Calculated properties

thermal ALD of Ni on Ni(111) from Ni(CH2CHCH2)2, then (CH3)3CNH2, doses: 10 Pa for 2 s then 100 Pa for 10 s, with 5 s purges
functional: a mean-field microkinetic model on r2SCAN+rVV10//rev-vdW-DF2 (worse than guessing on published processes)
remark: this model missed its lab check; the model has no sink for the precursor's carbon, so any that stays limits growth; unlimited, CVD-like growth from an endless supply of gas, with solid C favoured
net Ni growth per cycle (300 °C): 0.27 atoms/nm²
net Ni growth per cycle (400 °C): 1.5 atoms/nm²

two-step thermal ALD of NiSi on Ni/Si-terminated NiSi(111) (Ni(EtCp)2 pulse, then SiH$_{4}$ pulse), doses: 10 Pa for 2 s then 100 Pa for 10 s, with 5 s purges
functional: a mean-field microkinetic model on optB88-vdW//rev-vdW-DF2 (worse than guessing on published processes)
remark: this model missed its lab check; growth from the precursor alone may be false; the model has no sink for the precursor's carbon, so any that stays limits growth; unlimited, CVD-like growth from an endless supply of gas, off the film's composition, with solid C favoured; the amount may depend on the film's assumed reach
net Ni growth per cycle (300 °C): 46 atoms/nm²
net Si growth per cycle (300 °C): 93 atoms/nm²
net Ni growth per cycle (400 °C): 71 atoms/nm²
net Si growth per cycle (400 °C): 140 atoms/nm²